β-Ga<sub>2</sub>O<sub>3</sub> (No. 12), complex formed by beryllium at the gallium position and iron at the gallium position, charge state -1, total spin 5/2, Ga sites with CN = 4 (avg. Ga–O 1.84 Å) and CN = 6 (avg. 2.00 Å), point group ≈ C1
functional: r2SCAN on HSE06 geometries
sum of Be atomic spin populations: 0.01 electrons
sum of Fe atomic spin populations: 4.18 electrons
sum of Ga atomic spin populations: 0.03 electrons
sum of O atomic spin populations: 0.78 electrons

4H-SiC, complex formed by beryllium at the silicon position and phosphorus at the silicon position, 4H, Q = 0, total spin S = 1/2, one h and one k Si site, approximate C1 site symmetry
functional: PBEsol on HSE06 geometries
sum of Be atomic spin populations: 0.05 electrons
sum of C atomic spin populations: 0.87 electrons
sum of P atomic spin populations: 0.00 electrons
sum of Si atomic spin populations: 0.07 electrons

GaN, complex formed by iron at the gallium position and the beryllium interstitial, q = +2, S = 5/2, approximate Cs symmetry
functional: r2SCAN on HSE06 geometries
sum of Be atomic spin populations: 0.02 electrons
sum of Fe atomic spin populations: 4.00 electrons
sum of Ga atomic spin populations: 0.12 electrons
sum of N atomic spin populations: 0.86 electrons

C (No. 227), complex formed by substitutional beryllium and the hydrogen interstitial, q = 0, S = 1/2, approximate Cs symmetry
functional: hybrid DFT (HSE06)
remark: probably depends on the cell's size
sum of Be atomic spin populations: 0.07 electrons
sum of C atomic spin populations: 0.90 electrons
sum of H atomic spin populations: 0.03 electrons